According to hybrid DFT (HSE06), Li₂ZnSiS₄ (I4̄) has a lattice constant a of 5.551 Å, a lattice constant c of 10.10 Å, a density of 2.514 g/cm³, a mean distance to the nearest neighbour of 2.236 Å and a shortest distance between two atoms of 2.132 Å. According to DFT (r2SCAN), the point defect Sb_Si (next to 3 Co, 5 Hf and 1 Si) in Hf₃CoSi₃ (C2/m) (dopant: Sb, 5.56%) has a lattice constant a of 9.780 Å, a lattice constant b of 3.841 Å, a lattice constant c of 12.75 Å, a mean distance from the doped site to its 9 nearest neighbours of 2.720 Å and a change in volume per atom of 1.601 %. At the DFT-PBEsol level, the point defect Fe_Co (next to 9 Co and 3 Cu) in Co₄Ag₅Cu₃ (P3m1) (dopant: Fe, 8.33%) shows a lattice constant a of 2.676 Å, a lattice constant c of 26.01 Å, a mean distance from the doped site to its 12 nearest neighbours of 2.583 Å and a change in volume per atom of 0.310 %. At the DFT (r2SCAN) level, the point defect C_O in KBaTa₂O₆ (I4/mmm) (1/18 substitution) shows a lattice constant a of 5.754 Å, a lattice constant c of 8.082 Å, a mean distance from the doped site to its 2 nearest neighbours of 1.970 Å and a change in volume per atom of 1.262 %. At the DFT (r2SCAN) level, the point defect Cu_Pt in TaMoRu₃Pt₃ (P6̄m2) (1/9 substitution) shows a lattice constant a of 5.532 Å, a lattice constant c of 4.402 Å, a mean distance from the doped site to its 12 nearest neighbours of 2.724 Å and a change in volume per atom of -0.762 %. At the HSE06+D3 level, Lu2CAt2 (P-3m1) shows a lattice constant a of 3.820 Å, a lattice constant c of 10.75 Å, a density of 9.557 g/cm³, a mean distance to the nearest neighbour of 2.774 Å and a mean spacing of the layers of 10.75 Å. At the DFT (r2SCAN) level, Sr₂CoZnO₂Se₂ (Cm) shows a lattice constant a of 6.963 Å, a lattice constant b of 4.017 Å and a lattice constant c of 11.64 Å. At the DFT-PBEsol level, Y₃Fe₂B₂N₃ (I4/mmm) shows a lattice constant a of 3.412 Å, a lattice constant c of 20.28 Å, a density of 6.217 g/cm³, a mean distance to the nearest neighbour of 1.976 Å and a shortest distance between two atoms of 1.486 Å. At the DFT (r2SCAN) level, the point defect As_O in MgAl₂O₄ (I4₁/amd) (1/16 substitution) shows a lattice constant a of 5.810 Å, a lattice constant c of 8.284 Å, a mean distance from the doped site to its 4 nearest neighbours of 2.385 Å and a change in volume per atom of 6.077 %. At the hybrid DFT (HSE06) level, the point defect Na_Ta (next to 4 N and 2 O) in TaNO (C2/m) (1/16 substitution) shows a lattice constant a of 13.22 Å, a lattice constant b of 3.878 Å, a lattice constant c of 6.735 Å, a mean distance from the doped site to its 6 nearest neighbours of 2.532 Å and a change in volume per atom of 3.666 %. At the DFT-PBEsol level, the point defect Pd_In (6-fold site) in Pt₂In₃ (P3̄m1) (1/18 substitution) shows a lattice constant a of 4.535 Å, a lattice constant c of 5.500 Å, a mean distance from the doped site to its 6 nearest neighbours of 2.836 Å and a change in volume per atom of -0.706 %. According to hybrid DFT (HSE06), Ga₃Al₂P₄Sb (R3m) has a lattice constant a of 3.961 Å, a lattice constant c of 48.58 Å, a density of 3.840 g/cm³, a mean distance to the nearest neighbour of 2.389 Å and a shortest distance between two atoms of 2.357 Å. At the DFT (r2SCAN) level, the point defect Hf_W (site 1 of 2) in TaW₂MoP₄ (P3m1) (1/8 substitution) shows a lattice constant a of 3.267 Å, a lattice constant c of 12.94 Å, a mean distance from the doped site to its 6 nearest neighbours of 2.529 Å and a change in volume per atom of 1.244 %. At the DFT (r2SCAN) level, Sc₂Mn₂CSi₂ (I4/mmm) shows a lattice constant a of 3.796 Å and a lattice constant c of 13.51 Å. At the DFT (r2SCAN) level, Na₃LuCl₆ (R3) shows a lattice constant a of 6.898 Å and a lattice constant c of 18.57 Å. According to DFT (r2SCAN), Ga substituting for Al in Fe2Al3Si (Fd-3m) (1 in 12) has a lattice constant a of 10.67 Å, a mean distance from the doped site to its 14 nearest neighbours of 2.769 Å and a change in volume per atom of 0.028 %. According to DFT (r2SCAN), Mn substituting for Nb (7-fold site) in Nb5Te4 (I4/m) (1 in 15) has a lattice constant a of 10.24 Å, a lattice constant c of 4.088 Å and a change in volume per atom of 7.104 %. According to DFT (r2SCAN), ordered Ga₀.₅Al₀.₅N (R3m) has a lattice constant a of 3.135 Å and a lattice constant c of 30.73 Å. At the DFT (r2SCAN) level, Sc5S7 (C2/m) shows a lattice constant a of 12.05 Å, a lattice constant b of 3.581 Å and a lattice constant c of 11.07 Å. According to DFT (r2SCAN), Ta₄Nb₃VC₈ (P2/m) has a lattice constant a of 6.281 Å, a lattice constant b of 3.144 Å and a lattice constant c of 8.864 Å. At the DFT (r2SCAN) level, the point defect Hf_Nb (site 1 of 4) in Ta₂Nb₇ (C2/m) (1/28 substitution) shows a lattice constant a of 13.67 Å, a lattice constant b of 4.690 Å, a lattice constant c of 5.477 Å, a mean distance from the doped site to its 8 nearest neighbours of 2.933 Å and a change in volume per atom of 0.560 %. At the DFT (r2SCAN) level, Sc₂ZnO₄ (Fd3̄m) shows a lattice constant a of 8.727 Å. According to DFT (r2SCAN), Sc4In2O (I4/mmm) has a lattice constant a of 4.329 Å, a lattice constant c of 15.29 Å, a density of 4.933 g/cm³, a mean distance to the nearest neighbour of 2.495 Å and a shortest distance between two atoms of 2.164 Å. At the DFT (r2SCAN) level, the point defect Ge_Ga (site 2 of 2) in Ga₂Al₃BN₆ (R3) (1/8 substitution) shows a lattice constant a of 5.296 Å, a lattice constant c of 14.72 Å, a mean distance from the doped site to its 4 nearest neighbours of 2.007 Å and a change in volume per atom of 0.821 %.